compound  symmetry  system  functional  remark  result
oxygen vacancy with incorporated fluorine near the interface between amorphous ZrO$_{2}$ and the amorphous Al$_{2}$O$_{3}$ beneath it  -  at a depth of 5.2 Å in amorphous Al$_{2}$O$_{3}$ from interface 1  r2SCAN meta-GGA  one site in one model; shallow levels aren't counted; a nearby site is lower; a lower state of another sort isn't counted  only stable charge state within the gap of amorphous ZrO$_{2}$ 1 e
freestanding anatase (I41/amd) TiO$_{2}$ (101) slab with 6 cation layers  -  unterminated 2×1 slab cell, 39 Å², 1 Al replacing Ti with 1 H at interstitial sites, dopants in the middle of the slab  LDA on r2SCAN+rVV10 geometries  not checked against measurements  solution energy (taking up corundum and H2O and giving off rutile TiO2) 0.009 eV per Al; doping-induced change in vacuum-level offset (absolute value) 0.02 eV
monoclinic HfO$_{2}$  P2$_{1}$/c  Ba$_\text{Hf}$–S$_\text{O}$ center, charge +1, spin 1/2, on the O site with 3 Hf at a mean 2.08 Å, about C1 symmetry, nucleus: Hf with 6 O at 2.02 to 2.22 Å and 1 S at 2.48 Å, 2.48 Å from the atom with the most spin  PBEsol on HSE06 geometries  this charge is never the stable one; the isotropic part lacks core polarization  isotropic component of the ¹⁷⁷Hf hyperfine tensor -9.43 MHz; axial part (A∥ − A$_{iso}$)/2 of the ¹⁷⁷Hf hyperfine tensor -0.69 MHz
gas-phase abstraction step Al(CH$_{3}$CH(CH$_{3}$)O)(CH$_{3}$)$_{2}$ + H → Al(CH$_{3}$C(CH$_{3}$)O)(CH$_{3}$)$_{2}$ + H$_{2}$  -  -  transition-state theory with Eckart tunneling on ωB97M-V//ωB97X-D3(BJ)  -  log10 of the high-pressure-limit rate constant (cm³ molecule⁻¹ s⁻¹) at 100 °C -14.6; log10 of the high-pressure-limit rate constant (cm³ molecule⁻¹ s⁻¹) at 200 °C -13.9; log10 of the high-pressure-limit rate constant (cm³ molecule⁻¹ s⁻¹) at 300 °C -13.4; log10 of the high-pressure-limit rate constant (cm³ molecule⁻¹ s⁻¹) at 400 °C -13.1
gaseous IrCp(NCMe)  -  name: (acetonitrile)(cyclopentadienyl)iridium  ωB97M-V//ωB97X-D3(BJ)  not checked against measurements; the ion may have a lower form  AEA 0.61 eV
step in which adsorbed CHCHCCHCCH and adsorbed O react to give adsorbed CHCCHCCHC and adsorbed OH on Rh(100)  -  -  rev-vdW-DF2  not checked against measurements  reaction energy at infinite separation of the adsorbed species 0.00 eV
a-GaZnO (Ga:Zn = 1:5)  -  Ga atom (bonded to 4 O; 2.58 Å from the defect) at interstitial H (charge +1; as a hydroxyl; nearest metals Zn at 2.3 Å, Zn at 2.4 Å, Zn at 2.4 Å, Ga at 2.6 Å and Zn at 3.1 Å)  LAK on r2SCAN geometries  such values missed their lab check; a learned potential made the glass; includes a lasting rearrangement of the glass  ⁷¹Ga quadrupole coupling constant (C_Q) 13.4 MHz
Ca-doped wurtzite ZnO with Ca on 25% of cation sites  -  (0001) layer, -2% biaxial strain, one quasi-random Zn$_{36}$Ca$_{12}$O$_{48}$ structure, lowest polarization-inversion path found with no constraint on the path, 48 formula units  r2SCAN+rVV10  -  V‡ per cation site 25.80 Å³; saddle-point c/a ratio 1.654; calculated E$_{g}$ (at the transition state) 1.82 eV
alpha-quartz SiO$_{2}$  -  Al$_\text{Si}$–As$_\text{Si}$ center, μ$_{tot}$(q = -1) = 1 μB, μ$_{tot}$(q = -2) = 0 μB  HISS  one charge is never the lowest (negative U); the pair isn't bound at some charges; such barriers missed their lab check, and real ones can be far lower  classical barrier for electron capture at charge state -1 (configuration-coordinate diagram) 0.07 eV; ΔE$_{b}$ for e⁻ capture (Marcus), initial charge state -1 0.11 eV; Marcus activation energy for hole capture by the defect in charge state -2 2.42 eV
Si3Ge (P-4m2) with Ga on 0.521% of the Si sites (1.9×10²⁰ cm⁻³)  -  ordered alloy, periodic array of neutral dopants, site beside 2 Si and 2 Ge, at the undoped r2SCAN lattice, site symmetry mm2, no spin-orbit coupling  TASK on r2SCAN geometries  not checked against measurements; another form is close in energy, and other methods may prefer it  zone-folding-corrected Fermi velocity ratio v$_{F}$(doped)/v$_{F}$(undoped band) 0.98; spectral weight of the unfolded band at the Fermi surface 81 %; Ga character of the band at the Fermi surface 2.7 %; fraction of the band on the replaced host atom prior to doping, at the Fermi surface 0.3 %
amorphous InGaZnO_x (In/Ga/Zn molar ratio 2/1/2)  -  Zn atom (bonded to 4 O; 3.76 Å from the defect) at an O vacancy holding one H (charge +1; as H on metal; the missing O was bonded to 1 In and 3 Zn; nearest metals Zn at 1.9 Å, Zn at 2.3 Å, Zn at 2.5 Å, In at 2.8 Å and Zn at 3.8 Å)  r2SCAN meta-GGA  not checked against measurements; a learned potential made the glass; without the cell's charged background, about 0.2 eV higher per unit of positive charge; with the core hole its sign may differ  Zn 1s XPS binding energy shift (initial-state approximation) referenced to the mean of all Zn sites in the defect-free film -0.34 eV; initial-state zinc 1s core-electron binding energy minus that of the same atom without the defect -0.23 eV
amorphous In-Ga-Zn oxide (In:Ga:Zn = 2:3:1)  -  O atom (bonded to 2 Ga and 1 Zn; 3.59 Å from the defect) at interstitial H (charge -1; as a hydroxyl; nearest metals In at 2.3 Å, Ga at 2.5 Å, Ga at 2.6 Å, Ga at 2.7 Å and Zn at 3.0 Å)  HSE06 on r2SCAN geometries  such values missed their lab check; a learned potential made the glass; metals trap two of the electrons, and in HSE06 such forms are almost never as stable as charge +1; includes a lasting rearrangement of the glass  NQCC C_Q for ¹⁷O 6.94 MHz
InAlP2  P-4m2  interstitial K  r2SCAN meta-GGA  this charge state isn't settled  Bader charge of the K atom in charge state -1 0.73 e
F added to a threefold-coordinated C atom (bonded to three Si) near the interface of SiO$_{2}$ with the polar surfaces of 4H-SiC (model 2)  -  interface 2 (SiO$_{2}$ on the carbon face, (000-1), of 4H-SiC), 0.9 Å into the 4H-SiC  HSE06 hybrid DFT  one site in one model; the site was built around H, so may be tight; a lower structure may be missing; not checked against measurements  ΔE$_{pass}$ (molecular F$_{2}$ reference, E$_{F}$ at 4H-SiC midgap, negative if exothermic) -2.74 eV; reaction energy of passivation by HF with 1/2 H$_{2}$ released (negative if exothermic), E$_{F}$ at mid-gap of 4H-SiC 0.17 eV
wurtzite GaN  -  Ca$_\text{Ga}$–P$_\text{N}$ center, lowest-energy structure taken separately for each charge  HSE06 hybrid DFT  not checked against measurements  minimum principal component of the elastic dipole tensor for q = 0 (positive = expansive) 18.4 eV; P$_{2}$ (q = 0), elastic dipole tensor eigenvalue with P$_{1}$ ≤ P$_{2}$ ≤ P$_{3}$ (positive for expansion) 36.3 eV; maximum eigenvalue of the elastic dipole tensor P$_{ij}$ for q = 0 (positive = expansive) 36.3 eV
Mo  Im-3m  pair of substitutional Ru and Cl atoms on the Mo sublattice, 108 atoms in the defect-free supercell  RPBE on rescaled r2SCAN geometries  the same calculation in r2SCAN missed its lab check on indium's pairs in Cu and Ag  maximum binding energy among the configurations examined (attraction positive) 0.320 eV